DFT results

hexagonal LaGdCo6B4 (P6/mmm)
functional: WC
remark: doubtful: it includes the strain energy of another functional's geometry
ΔH_mix relative to GdCo3B2 (P6/mmm) and LaCo3B2 (P6/mmm): 5.681 meV per atom